DFT results

slab of hexagonal wurtzite AlN(0001) in contact on both sides with the (0001) surface of short-circuited ruthenium electrodes, 8 cation planes thick, hcp Ru strained to fit the film, abrupt single-domain model, with 1/3 N removed for each outermost cation at its top interface, polarized toward the top interface, planes counted from the interface that the polarization points away from | r²SCAN+rVV10 (remark: not checked against measurements) | out-of-plane polar displacement of cations relative to anions in cation layer 7: 0.51 Å
shorted MIM capacitor with a wurtzite Al0.67Sc0.33N(0001) dielectric and Pt(111) electrodes, 8 cation planes thick, ordered alloy with zigzag chains of the rarer cation, fcc Pt strained to fit the film, abrupt single-domain model, with Mo in place of the metal of the electrode's first plane at its top interface, polarized toward the top interface, planes counted from the interface that the polarization points away from | r²SCAN+rVV10 (remark: not checked against measurements; an electrode reconstructed) | out-of-plane polar displacement of cations relative to anions in cation layer 7: 0.49 Å | out-of-plane polar displacement of cations relative to anions in cation layer 8: 0.53 Å